Simulation summary

## α-Cr
HSE06+D3 results
spin moment of Cr: 3.07 μB
experimental value: ordered moment 0.4 μB (bcc, for Cr, approximate)

## Cr3Si in Pm-3n
r²SCAN results
spin moment of Cr: 0.99 μB